Calculated properties

Task: estimate the HSE06 hybrid DFT result for Y substituting for Sr in tetragonal SrTiO3 in I4/mcm (1 in 8) (remark: doubtful).
Answer: net spin moment of the cell 0.500 μB and largest spin moment on one atom 0.054 μB

Task: estimate the r2SCAN meta-GGA result for a neutral Al vacancy (next to 4 Pt) in Pt2CuAl3 in P-4m2 (24-atom cell).
Answer: mean outward shift of the defect site's first shell of neighbours 0.018 Å and largest shift of a host atom 0.045 Å

Q: What does DFT-LDA give for the trigonal zirconium niobium molybdenum nitride ZrNb₂MoN₄ (112̄0) surface in No. 156 (7.5 Å thick)?
A: The density of states within about 0.2 eV of the Fermi level is 0.526 states/eV per atom.

Q: What does r2SCAN meta-GGA give for the trigonal palladium gold telluride Pd₂AuTe₆ (112̄0) surface in No. 162 (14.2 Å thick)?
A: The mean distance to the nearest neighbour is 2.680 Å, the distance between the film's outermost nuclei is 13.17 Å and the shortest distance between two atoms is 2.659 Å.

Q: What does SCAN+rVV10 give for a (101)-oriented film of Mg₂PdSn₂ intermetallic (roughly 9 angstroms thick, using the ordered phase's crystallographic axes)?
A: The density of states within about 0.2 eV of the Fermi level is 0.210 states/eV per atom.

Task: estimate the HSEsol result for a neutral O interstitial in tetragonal SrTeO₄ in No. 88 (periodic cell with 24 atoms).
Answer: calculated widest gap near the Fermi level 2.791 eV and calculated gap between filled and empty levels 2.791 eV

Task: estimate the r2SCAN meta-GGA result for orthorhombic Ba₃Ag₃Al₂CdGe₆ in No. 22.
Answer: mean distance from Cd to its 4 nearest neighbours 2.797 Å

Q: What does HSE06 hybrid DFT give for tetragonal ordered Li₂RhAl₀.₅Ga₀.₅ in No. 115?
A: The density of states within about 0.4 eV of the Fermi level is 0.242 states/eV per atom.

Q: What does GGA-PBEsol give for substitutional Au in tetragonal Pt in No. 139 (1 of 32 replaced)?
A: The density of states within about 0.4 eV of the Fermi level is 1.056 states/eV per atom.

Q: What does HSE12 give for trigonal ordered HfS₀.₇₅Se₀.₇₅Te₀.₅ in No. 156?
A: The density of states within about 0.4 eV of the Fermi level is 0.091 states/eV per atom.

Task: estimate the HSEsol result for monoclinic ordered Zr₁.₅Ti₀.₅Ni₂InSb in No. 5 (remark: doubtful: it includes the strain energy of another functional's geometry).
Answer: energy of mixing from Ti2Ni2InSb and Zr2Ni2InSb in the I-42d structure 12.78 meV/atom

Task: estimate the r2SCAN meta-GGA result for Gd on the La site (14-fold site) in rhombohedral La₃Ir₂ intermetallic in No. 148 (1 of 18 replaced).
Answer: substitution energy -0.16 eV